Calculated properties

Mo3Si (Pm-3n), osmium impurity atoms dissolved, Δμ_i ≤ 0 and vacancy E_f ≥ 0 as the only bounds on the rich limits, no limits from other compounds by r2SCAN meta-GGA (remark: this method missed its lab check; this route is in doubt) -> equilibrium activation energy for diffusion by the Mo vacancy mechanism, relative to its most stable site (Mo-rich limit) 5.16 eV, equilibrium activation energy Q for diffusion via Mo vacancies in the Si-rich limit, measured from its lowest-energy site 4.38 eV
MoC (P-6m2), tantalum impurity atoms dissolved, Δμ_i ≤ 0 and vacancy E_f ≥ 0 as the only bounds on the rich limits, no limits from other compounds by r2SCAN meta-GGA (remark: this method missed its lab check) -> equilibrium activation energy for diffusion by the Mo vacancy mechanism, relative to its most stable site (Mo-rich limit) 8.81 eV, equilibrium activation energy Q for diffusion via Mo vacancies in the C-rich limit, measured from its lowest-energy site 8.38 eV